First-principles data

| compound | system | theory | remark | defect-induced initial-state Si 2p binding-energy shift averaged over 2 atoms 4.1 Å from the defect center [eV] | change in initial-state Hf 4f binding energy caused by the defect at one atom 4.1 Å from its centre [eV] | change in initial-state O 1s binding energy caused by the defect at one atom 4.2 Å from its centre [eV] | change in initial-state O 1s binding energy caused by the defect at one atom 4.3 Å from its centre [eV] | change in initial-state Si 2p binding energy caused by the defect at one atom 4.4 Å from its centre [eV] | change in initial-state O 1s binding energy caused by the defect at one atom 4.5 Å from its centre [eV] |
|---|---|---|---|---|---|---|---|---|---|
| HfO2/SiO2 bilayer on (001)-oriented Si0.75Ge0.25 epitaxially strained to the Si lattice | Si dangling bond (backed by two Ge and one O) with added S (charge -1; 0.9 Å into the amorphous SiO2 from the Si0.75Ge0.25/SiO2 interface at the channel's lower face; nearest its centre are S at 1.0 Å, Si at 1.0 Å and O at 2.2 Å) in a stack | PBEsol on HSE06 geometries | atoms' shifts narrowly missed their lab check; one small model of the interface; the alloy is an ordered stand-in | -0.24 | 0.06 | -0.26 | -0.09 | -0.24 | -0.18 |